DFT results

| Formula | Space group | System | Functional | Result |
|---|---|---|---|---|
| Co2GaIr2Ti2Zn | P-4m2 | - | PBEsol+DMFT | largest lasting moment of a d shell in the paramagnet 0.472 μB; largest instantaneous moment of a d shell 1.562 μB |
| AuPd2Sn | P4/mmm | point defect Au_Pd (q = 0), 32-atom supercell | DFT-PBEsol | density of states within about 0.4 eV of the Fermi level 0.505 states/eV per atom |
| AlNbO5Sr | C2/c | - | DFT-HSE06 | calculated band gap 4.82 eV |
| Al2CoCuRu2 | P4/mmm | - | MACE-MPA-0 (machine-learned potential) | energy of formation -0.25 eV/atom |